Calculated properties

crystal	space group	system	method	remark	result
BN	F-43m	recoiling B atom, bonded to 4 N, 184-atom cell at 0 K, kicked along [-1 0.15 0.55], 46° from pointing at a bonded neighbour, on a line that passes 0.7 Å from the N atom 2.9 Å ahead	r2SCAN molecular dynamics	not checked against measurements	Ed (any lasting lattice damage) 93.0 eV; TDE for Frenkel pair production (PKA or any other atom) 93.0 eV
amorphous In-Ga-Zn oxide (In:Ga:Zn = 1:2:1)	-	O atom (bonded to 1 In, 1 Ga and 2 Zn; 3.25 Å from the defect) at an O vacancy holding one H (charge -1; as H on metal; the missing O was bonded to 1 In, 1 Ga and 1 Zn; nearest metals Zn at 1.7 Å, Ga at 1.9 Å, In at 2.6 Å, Ga at 3.0 Å and Ga at 3.4 Å)	HSE06 on r2SCAN geometries	such values missed their lab check; a learned potential made the glass; it may ionize in a larger cell; metals trap two of the electrons, and in HSE06 such forms are almost never as stable as charge +1	nuclear quadrupole coupling constant C_Q of ¹⁷O 3.23 MHz
amorphous HfO2 between W(110) electrodes with 6.2 more O per nm²	-	W atom (bonded to 3 O at 2.06 to 2.26 Å and 5 W at 2.69 to 3.20 Å; bonded to the added O; in the electrode's outer plane) at interstitial O (1.4 Å outside the electrode's outer plane) in a stack	LAK ΔSCF on r2SCAN geometries	atoms' shifts narrowly missed their lab check; one small model of the interface; the stack has a lower, rebuilt form	W 4f7/2 core-electron binding energy (CEBE) from the Fermi level, with one-line calibration to experiment 31.82 eV; W 4f XPS chemical shift from the mean line of the electrode interior in the defect-free stack 0.66 eV
gallium on the arsenic site near the interface of Al2O3 on cation-terminated In0.5Ga0.5As(001)	-	d = 2.6 Å from interface 1 on the In0.5Ga0.5As side, upper In0.5Ga0.5As (001) face with cation termination contacting Al2O3, 2×Ga + 2×In coordination	HSE06 hybrid DFT	one site in one model; shallow levels aren't counted; includes a wider rearrangement of the stack; its depth differs with its charge	thermodynamically stable charge state for EF at the In0.5Ga0.5As valence band maximum 2 e; favored charge state under n-type-limit conditions, EF = EC of In0.5Ga0.5As 0.00 e
Si2Ta	P6222	freestanding NW (wire axis ∥ [0001], D = 0.47 nm), modeled as a periodic Ta3Si5 cell of 8 atoms	r2SCAN meta-GGA	-	average bond length change upon relaxation from the ideal cut -2.2 %; greatest width of the nanowire between atomic centres 3.6 Å
isolated Pd adatom at the B-type step (triangular microfacet) on Ti(0001)	-	-	transition-state theory on PBEsol	the same calculation in r2SCAN+rVV10 missed its lab check on barriers; only a scale, as the barrier is under 3 kT	edge-diffusion jump rate per path along the base of the step at 25 °C 7.9e+11 s⁻¹; edge-diffusion jump rate per path along the base of the step at 100 °C 8.9e+11 s⁻¹; edge-diffusion jump rate per path along the base of the step at 250 °C 1e+12 s⁻¹; edge-diffusion jump rate per path along the base of the step at 400 °C 1.1e+12 s⁻¹
Si	-	Te_Si–C_Si, charge +1, spin 1/2, about C3v symmetry, nucleus: Si with 4 Si at 2.35 to 2.36 Å, 3.35 Å from the atom with the most spin, mean of 3 alike	DD-PBE0 on HSE06 geometries	sensitive to the k-mesh	spin density integrated over the atom's Voronoi cell 0.032 electrons
bare Cu(111) surface	-	N atom (bonded to 2 C and Sn; one of 2 alike) of intact adsorbed Sn(NMe2)4, at a coverage of 0.67/nm²	r2SCAN ΔSCF on r2SCAN+rVV10 geometries	not checked against measurements; partly dissociated, with a bond stretched by over 18%; at best metastable, as a reacted form is lower	N 1s BE shift vs. N bonded to 2 C and Sn in Sn(NMe2)4(g) (WF of adsorbate-free surface added) -1.32 eV; N 1s core-level shift excluding final-state screening (vs. N coordinated to 2 C and one Sn in Sn(NMe2)4 gas, adsorbate-free substrate work function added) 0.58 eV; final-state (screening) part of the N 1s shift (relative to N bonded to 2 C and Sn in gaseous Sn(NMe2)4, after adding the adsorbate-free surface's work function) -1.90 eV
initially bare Au(111), after adsorbing 27.5 O per nm²	-	reaction H2O(g) → O(surface) + H2(g), 0.87 nm² cell	r2SCAN+rVV10	this method missed its lab check; a rebuilt layer, which a real surface needn't reach	coverage-averaged reaction energy, 0 → this coverage 2.35 eV
Ni	Fm-3m	B migration by the interstitial mechanism, ferromagnetic, at the highest saddle for diffusion in three dimensions, B next to 6 Ni	RPBE	-	shortest boron-nickel distance 1.76 Å; separation of the boron atom from the closest ideal B-neighboring nickel lattice site 1.26 Å; B hop length 2.51 Å
surface-hydroxylated m-ZrO2(-111) (4.5 OH_br/nm²)	-	F atom (bonded to C; accepting an H bond from O; one of 3 alike) of intact adsorbed hexafluorobutadiene, at a coverage of 0.75/nm²	r2SCAN+rVV10	-	d(F–C) 1.39 Å; acceptor···H separation in the H bond accepted from O–H 2.11 Å; vertical distance above the highest heavy atom of the adsorbate-free surface 1.0 Å
tetragonal (P42/nmc) Hf0.5Zr0.5O2 with Sc on 6.25% of the cation sites and Cl on 3.12% of the anion sites	-	stress-free, one quasi-random Hf15Zr15Sc2O62Cl2 cell	r2SCAN+rVV10	not checked against measurements; the tetragonal cell is distorted, and is tetragonal only on average	average high-frequency dielectric constant ε∞ 4.89
InP	-	Si_In–O_P, charge +2, Cs symmetry, local vibrational mode: the 7th highest of 7 found about its light atoms, in a phonon gap	r2SCAN meta-GGA	its lab check passed, but had no case like this; the defect has a further local mode, which wasn't calculated	harmonic frequency ω 215 cm^-1; harmonic LVM frequency with the defect's ¹⁶O replaced by ¹⁸O 213 cm^-1; harmonic frequency with the defect's ²⁸Si replaced by ³⁰Si 213 cm^-1
4H-SiC	P63mc	Al on Si's site next to interstitial H, on the quasi-cubic site of Si, net spin 1 μB at charge -1 and 0 μB at charge -2	DD-r2SCAN + one-dimensional multiphonon theory with HSE06 coupling	one charge is never the lowest (negative U); the pair isn't bound at some charges; from an extrapolated curve; other routes probably dominate; such values missed their lab check badly, and real capture can be far faster	σp (direct multiphonon, 300 K, q = -2) 2.3e-18 cm²
GaN	-	Mn_Ga–Be_Ga, charge -1, spin 2, about Cs symmetry, nucleus: Ga with 4 N at 1.93 to 1.95 Å, 3.19 Å from the atom with the most spin, mean of 2 alike	DD-PBE0 on HSE06 geometries	the isotropic part lacks core polarization	A_iso(⁶⁹Ga) 11.5 MHz; dipolar hyperfine coupling T(⁶⁹Ga) (A∥ = A_iso + 2T) 0.78 MHz
B2Zr	P6/mmm	vacancy-mediated migration of antimony, Zr-site substitutional–vacancy pair, vacancy also on the Zr site	PBEsol on r2SCAN geometries	the same calculation in r2SCAN missed its lab check; may not be converged with the cell's size; an upper bound	activation energy of diffusion at a fixed vacancy concentration 4.44 eV
Al(CH3)2Cl2 adsorbed on Al/Cu-terminated θ-CuAl2(101)	-	-	rev-vdW-DF2	-	total net Bader charge summed over the adsorbate atoms -0.92 e; Δφ on adsorption at 1.41 nm² per adsorbate -0.10 eV; maximum harmonic vibrational wavenumber of the adsorbate 3015 cm^-1
the reaction HCOOH* → HCO* + OH* on Mo(321) precovered with 7.2 Cl per nm²	-	1.11 nm² cell	optB88-vdW//rev-vdW-DF2	the same calculation in rev-vdW-DF2 missed its lab check on clean surfaces' barriers; the layer rearranges into a higher form than its reference, and a lower one may exist	activation energy (Ea) relative to the adsorbed reactant state 0.42 eV
Hg substituting for Al at the Σ5 (210)[001] symmetric tilt grain boundary in fcc Al	-	one Hg atom per 0.18 nm² of boundary, pulled along its normal at 0 K with the lateral lattice held, 32-site bicrystal 4.0 Å across at its narrowest with boundaries 15 Å apart, strain counted from the clean bicrystal's length, tension positive	r2SCAN meta-GGA	not fully relaxed	normal stress at 15% strain 3.7 GPa; normal stress at 18% strain 2.8 GPa
hydrogen-terminated germanium (111) with one Ge-H bond per top-layer atom	-	etch step (*Ge)3GeH + N2O(g) → (*Ge)2GeH-O-*Ge + N2(g) (N2O inserting O into the Ge-Ge back bond), 1.25 nm² supercell	r2SCAN+rVV10	-	Ge-O distance at the TS (shorter of the two bonds formed) 2.20 Å; Ge···O distance in the TS, longer of the two bonds that form 2.35 Å; scissile Ge–Ge bond length in the transition-state geometry 2.61 Å; oxygen–nitrogen separation in the transition state for the bond that breaks 1.47 Å; TS imaginary frequency (lower bound) 811 cm^-1
an extra Zn atom in amorphous Ru70Ta30	-	relaxed from the largest voids, mean over sites	PBEsol on r2SCAN geometries	the same calculation in r2SCAN missed its lab check; a learned potential made the glass; some hops end in hardly any well; other atoms move most in some hops; single hops understate the barrier to diffusion	minimum single-hop barrier 1.44 eV
In-Zn-O in the amorphous phase (In:Zn at. ratio 2:1)	-	O atom (bonded to 3 In and 1 Zn; to 2 In and 1 Zn without the defect; 2.91 Å from the defect) at an O vacancy holding two H (charge 0; as two H on metals; the missing O was bonded to 4 In; nearest metals In at 1.7 Å, In at 2.4 Å, In at 2.4 Å, In at 2.8 Å and Zn at 3.7 Å)	HSE06 on r2SCAN geometries	such values missed their lab check; a learned potential made the glass; includes a lasting rearrangement of the glass	nuclear quadrupole coupling constant C_Q of ¹⁷O -2.34 MHz
Mg_4 cluster on the clean W-terminated WC(0001) surface	-	most stable isomer not lying flat on the surface	r2SCAN+rVV10	-	minimum Mg-Mg interatomic distance in the cluster 2.90 Å; d_min to surface W 2.86 Å; sum of the Bader charges of the cluster atoms 2.64 e; net spin magnetization of the cluster by Hirshfeld partitioning 0.0 μ_B; adhesion energy relative to the free cluster frozen in its supported geometry (positive = bound) 5.85 eV
bare Cu2O(111)	-	surface Cu atom (bonded to O, and to Cl of the adsorbate; 0.6 Å below the adsorbate-free surface's top heavy atom) beside reacted Si2Cl6 (split into Cl4Si2 (on Cu and O) and 2 × Cl (on Cu)), coverage 0.81 per nm²	PBEsol ΔSCF on r2SCAN+rVV10 geometries	its lab check passed, but had no case like this; another termination may be more stable; the surface is metastable, as it has a lower form; its calibration, in a metal, may not carry over; other products may be lower; less sure for a transition metal in a compound	Cu 2p3/2 core-level binding energy (CLBE, from the surface's pre-adsorption vacuum level, aligned to one measured peak) 937.42 eV
anatase TiO2 supercell of 16 formula units with 1 La and 1 Sb substituting for Ti	-	stress-free P1 structure, lowest-energy arrangement identified, parent anatase axes, a ≤ b	DFT (PBEsol)	the same calculation in r2SCAN+rVV10 missed its lab check; functionals give different space groups; the cell is polar, so this may be a frozen ferroelectric's response	soft-mode frequency ωs in the a direction 252 cm^-1; b-axis soft-mode frequency 124 cm^-1; polar soft-mode frequency ωSM along c 359 cm^-1; ratio of the soft-mode dielectric strength to the ionic permittivity along a 0.12; fractional soft-mode contribution to ε_ion along b 0.16; relative weight of the soft mode in the phonon part of the permittivity (E ∥ c) 0.12
amorphous indium gallium zinc oxide with an atomic ratio of In:Ga:Zn = 1:1:2	-	O atom (bonded to 3 In and 1 Zn; 2.87 Å from the defect) at interstitial H (charge +1; as a hydroxyl; nearest metals Zn at 2.4 Å, In at 2.6 Å, In at 2.7 Å, Zn at 2.9 Å and Zn at 3.0 Å)	r2SCAN meta-GGA	not checked against measurements; a learned potential made the glass; without the cell's charged background, about 0.2 eV higher per unit of positive charge; with the core hole its sign may differ	initial-state O 1s core-level shift (CLS) from the mean O binding energy in the defect-free film 0.40 eV; O 1s binding energy shift without final-state effects, relative to the same atom in the absence of the defect 0.23 eV
Al3Os2	I4/mmm	freestanding 1.32 nm thick membrane with (110) surface orientation, made, at 300 K, for charge transport in the [1-1-1] direction in a slab of 6 atomic planes	r2SCAN meta-GGA	not checked against measurements	ballistic Landauer conductance per unit width at μ − EF = -0.2 eV 7.77 G₀/nm; ballistic Landauer conductance per unit width at μ − EF = -0.1 eV 7.86 G₀/nm; ballistic Landauer conductance per unit width at μ − EF = +0.1 eV 5.74 G₀/nm; ballistic Landauer conductance per unit width at μ − EF = +0.2 eV 5.25 G₀/nm
NH2NH adsorbed on Ru(10-15) precovered with 2.2 tmm per nm²	-	1.35 nm² cell, tmm: trimethylenemethane	optB88-vdW//rev-vdW-DF2	the same calculation in rev-vdW-DF2 missed its lab check on clean surfaces; the layer rearranges into a lower form than its reference; the search may have missed a lower arrangement of the layer	formation energy ΔEf with respect to gaseous NH3 and H2 0.24 eV; adsorption energy penalty vs. the clean surface (positive = weaker binding) 0.26 eV
Si2H6(ads) → SiH3SiH2(ads) + H(ads) on MoSi2(112) (tetragonal, Si termination, Cl precoverage 8.1 nm⁻²)	-	1.24 nm² surface supercell	RPBE//rev-vdW-DF2	the surface itself rearranges; the layer has a lower arrangement that the search missed; the saddle has no imaginary mode on a rigid slab; the layer rearranges into a higher form than its reference, and a lower one may exist; may include a further rebuilding of the surface; the reactant is unbound in this method, so this means little	activation energy (Ea) relative to the adsorbed reactant state 1.31 eV
an α-In2Se3-type monolayer of In2S2Se (S-In-Se-In-S from the bottom)	-	in a form with sixfold metals and the middle anion centred (AbCaB), on its own relaxed lattice	DFT-LDA	not checked against measurements	ΔE_tot w.r.t. the polar polymorph -105.48 meV per 5-atom cell
gaseous HNiPr2	-	name: diisopropylamine	binary-encounter-Bethe (BEB) theory on G0W0 levels//ωB97X-D3(BJ)	not checked against measurements	total electron-impact ionization cross section Q_ion(10 eV) 0.194 Å²; total electron-impact ionization cross section Q_ion(12 eV) 0.527 Å²; total electron-impact ionization cross section Q_ion(15 eV) 2.38 Å²; total electron-impact ionization cross section Q_ion(20 eV) 6.95 Å²; total electron-impact ionization cross section Q_ion(30 eV) 13.7 Å²; total electron-impact ionization cross section Q_ion(50 eV) 19.3 Å²
pristine (10-10) face of AlN	-	ordered monolayer of the sulfonic acid C4H10O3S (R-SO3H → RSO3* + H*, R = butyl, H* on a surface anion)	BEEF-vdW on rev-vdW-DF2 geometries	this kind of calculation missed its lab check	optimal packing density among 2.59, 3.24 and 4.32 (lowest energy per molecule) 3.24 molecules/nm²